DFT (r2SCAN) predicts that a Na dopant on an Al site in zinc-blende AlSb (1 out of 16) has a ΔE_sub of 1.85 eV. WC gives the (112̄0) facet of trigonal Ti₂NbSiC₄ (P3m1) (8.1-Å-thick slab) a work function of 3.53 eV. DFT (LDA) gives the (001) facet of monoclinic GeSi₅ (P2₁/m) (film thickness: 9.5 Å, termination: H) an E_vac − E_CBM of 3.88 eV. hybrid DFT (HSE06) gives a neutral In vacancy (site 2 of 3) in ScIn3S6 (P21/m) (40-atom cell) (remark: doubtful) a total spin magnetic moment of the cell of 0.000 Bohr magnetons and a largest local spin magnetic moment μ_spin of 0.000 Bohr magnetons. DFT (r2SCAN) gives an Al dopant on a Ga site in hexagonal GaFe₃Ta₂ (P6₃/mmc) (1 out of 6) an a of 4.839 Å, a c lattice constant of 8.030 Å, a mean dopant–neighbour distance over the 6 closest atoms of 2.469 Å and a relative variation of the volume per atom of 0.065 %. r2SCAN+D3(BJ) gives the (101̄0) facet of hexagonal AlCu₁₁ (P6̄2m) (7.6-Å-thick slab) (remark: doubtful) a density of states N(E) averaged over approximately E_F ± 0.2 eV of 0.383 states/eV per atom. DFT (PBEsol) predicts that orthorhombic PtFeCa₃SrO₈ (Amm2) (remark: doubtful: the cell and its end members may not have kept one structure) has an enthalpy of mixing ΔH_mix from the Cmmm end members Sr₄FePtO₈ and Ca₄FePtO₈ of 8.003 meV atom⁻¹. DFT (LDA) predicts that the (001) surface of SrNbO3 (Pnma) (11.3 Å film) has a work function of 3.14 eV.